DFT results

compound & space group & system & functional & result & experiment \\
\hline
SrBiF$_{7}$ & P2$_{1}$ & - & r²SCAN & total magnetic moment per atom 0.00 μB/atom & - \\
Cs$_{2}$CuInBr$_{6}$ & Fm$\bar{3}$m & - & HSE & theoretical minimum direct band gap 0.44 eV & - \\
strontium chromate(VI) (SrCrO$_{4}$) & P6$_{2}$22 & - & r2SCAN+U & total magnetic moment per atom 0.00 μB/atom & - \\
manganous bromide (MnBr$_{2}$) & P$\bar{3}$m1 & - & r2SCAN+rVV10 & maximum local magnetic moment 4.49 Bohr magnetons; magnetization 0.00 T; min(E$_{non}$-FM) − E$_{FM}$ -4 meV per magnetic atom & ordered moment = 5 μB (CdI2 type, for Mn) \\
Cr2SnO8 & C2/m & - & r2SCAN+U & theoretical minimum direct band gap 2.46 eV & - \\
NaCrGe$_{2}$O$_{6}$ pyroxene & - & - & r2SCAN+U & ΔH$_{f}$ -2.09 eV per atom & - \\
C$_{6}$N$_{4}$S$_{6}$ & P$\bar{1}$ & - & r2SCAN+D4 & volume 16.1 Å3/atom & - \\
ThAu$_{2}$Si$_{2}$ & I4/mmm & NSP calculation & GGA-PBE & incompressibility 127 GPa & - \\